Calculated properties

Within rev-vdW-DF2, a slab model of the (11-20) surface of CaAuAs (~11 Å thick, indexed on the ordered crystal's axes) is found to have a calculated band gap of 0.00 eV.

Within r2SCAN, the neutral point defect Li_i in oxide argyrodite Li6PO5Br (52-atom simulation cell) is found to have a largest shift of a host atom of 0.131 Å.

The point defect Co_Sc in orthorhombic perovskite scandium aluminate (1 of 8 replaced) was studied in r2SCAN, where its net spin moment of the cell equals 4 μB and its largest spin moment on one atom equals 2.948 μB.

The neutral point defect V_Pt (12-fold site) in YPt3P [Pm, monoclinic] (30-atom simulation cell) was studied in r2SCAN+SOC, where its density of states within about 0.4 eV of the Fermi level equals 0.479 states/eV per atom.

Within r2SCAN, ScCu9Ga2 [R-3m, rhombohedral] is found to have a density of states within about 0.4 eV of the Fermi level of 0.460 states/eV per atom.

Within r2SCAN+D3(BJ)-ATM+SOC, the (11-20) face of SrTiO3 (strontium titanate) [R-3, rhombohedral] (8.0-Å-thick slab) is found to have an electron affinity of 2.03 eV. In the lab, SrTiO3 (perovskite, Pm-3m) shows an electron affinity of 4.1 eV.

Ti6PdSb [Pm-3] was studied in PBEsol, where its density of states within about 0.4 eV of the Fermi level equals 1.144 states/eV per atom, its shear modulus (Hill average) equals 64.56 GPa, its Young's modulus (Hill average) equals 167.5 GPa, its elastic constant C11 equals 237.4 GPa, its elastic constant C12 equals 87.71 GPa and its elastic constant C44 equals 58.48 GPa.

Within mBEEF, a neutral Si vacancy (next to 3 Co and 6 V) in VCoSi [P-62m] (27-atom cell, from the pure elements) (remark: doubtful: it includes the strain energy of another functional's geometry) is found to have a formation energy of 3.50 eV.

The (101) face of Ir2PdGa3 [P4/mmm, tetragonal] (14.0-Å-thick slab) was studied in HSE06, where its work function equals 4.11 eV.

Within EAM (force field), CuAuAg7 [P312, trigonal] is found to have a shear modulus (Hill average) of 34.65 GPa, a Young's modulus (Hill average) of 94.25 GPa, a highest zone-centre vibration of the computed cell of 167.0 cm⁻¹, an energy of mixing from Au2Ag7 and Cu2Ag7 in the P-31m structure of -8.759 meV/atom, a Poisson's ratio (Hill average) of 0.360 and a longitudinal speed of sound in a polycrystal of 3.736 km/s.

The (11-20) face of CaCuSb [P63/mmc, hexagonal] (4.4-Å-thick slab) was studied in r2SCAN, where its electron affinity equals 2.95 eV.

Pt9Cu3B5 [P-62m, hexagonal] was studied in HSE06, where its density of states within about 0.4 eV of the Fermi level equals 0.185 states/eV per atom.